DFT results

Q: What does r2SCAN+rVV10 with HSE06 band edges give for Ta$_2$O$_5$(100) (B-type pentoxide type) with an Al(111) overlayer?
A: The Φ$_{Bn}$ is 0.47 eV.

Q: What does r2SCAN+rVV10 with HSE06 band edges give for HfO$_2$($\bar{1}$11) (baddeleyite structure) with a Cd(0001) overlayer?
A: The Φ$_{Bn}$ is 1.42 eV.

Task: estimate the r2SCAN+rVV10 with HSE06 band edges result for Ir(111) on SiO2(001) (α-cristobalite structure).
Answer: Φ$_{Bn}$ 3.98 eV

Q: What does r2SCAN meta-GGA give for Nb$_3$In on top of SiGe(110)?
A: The interfacial energy is 0.36 J/m².

Q: What does HSE06 + SOC give for InAs/In0.1875Ga0.8125Sb on GaSb(001)?
A: The CBO (second layer relative to the first layer) is 0.796 eV, the VBO (first layer relative to the second layer) is -0.634 eV, the theoretical band gap E$_g$ of the first layer is 0.263 eV and the theoretical band gap E$_g$ of the second layer is 0.425 eV.

Q: What does r2SCAN+rVV10 with HSE06 band edges give for SiC(11$\bar{2}$0) (4H structure) with an Ir(111) overlayer?
A: The Φ$_{Bn}$ is 1.83 eV.
Experiment gives Ir on SiC (4H) a Schottky barrier for electrons of 1.35 eV (film, n-type epilayer, C-V).

Q: What does r2SCAN+rVV10 give for AlN(10$\bar{1}$0) (wurtzite type) with a Be(0001) overlayer (remark: this method failed its lab check)?
A: The work of separation is 1.94 J/m², the adhesion energy W$_{ad}$ (capped at twice the metal's surface energy) is 1.94 J/m² and the wetting angle is 92 deg.

Q: What does r2SCAN+rVV10 give for a film of F$\bar{4}$3m ScNiBi(110) on Pnma Sb$_2$S$_3$(100)?
A: The work of separation is 1.25 J/m², the closest atomic contact across the interface is 2.16 Å and the interface dipole potential is -0.77 eV.

Task: estimate the r2SCAN+rVV10 result for a film of P4/mmm TiAlN$_2$(001) [rock salt (100)] on P4$_2$/mnm SnO$_2$(110) (remark: this method failed a lab check: work of separation).
Answer: work of separation 2.44 J/m²

Q: What does r2SCAN meta-GGA give for MoSi$_2$ on top of Si(001), with Er segregation?
A: The interfacial energy is 1.34 J/m².

Task: estimate the r2SCAN meta-GGA result for the Ag(Cu) alloy at 700 K.
Answer: free energy of grain boundary segregation -0.196 eV, grain boundary segregation energy for the lowest-energy site -0.310 eV and ΔV per solute atom -5.383 Å3

Task: estimate the r2SCAN+rVV10 result for a film of Pm$\bar{3}$m SrHg(110) on P4/mbm Ta$_3$B$_2$(110).
Answer: work of separation 2.23 J/m², closest atomic contact across the interface 2.47 Å and contact potential difference Φ(film) − Φ(substrate) -1.98 eV

Q: What does r2SCAN meta-GGA give for LaSi on top of Si(001), with Ga segregation?
A: The interfacial energy is 0.48 J/m².

Task: estimate the r2SCAN with HSE06 band edges result for a crystalline HfZr/a-HfSiO$_4$ gate stack, with 4.5 O/nm² at the interface (remark: a learned potential made the glass; doubtful).
Answer: Φ$_{Bp}$ 4.997 eV

Q: What does r2SCAN+rVV10 with HSE06 band edges give for C2/m NbSb2(10-1) on Pnma Zr3N4(100) (remark: this method failed a lab check: a barrier's change between two metals on one substrate)?
A: The Φ$_{Bn}$ is 0.12 eV and the Φ$_{Bp}$ is 1.84 eV.

Q: What does r2SCAN+rVV10 with HSE06 band edges give for BiOCl monolayer/Ti(10$\bar{1}$1) (remark: the sheet didn't stay whole; this method failed a lab check: a barrier's change between two contacts, against spectra)?
A: The Φ$_{Bp}$ is 2.751 eV.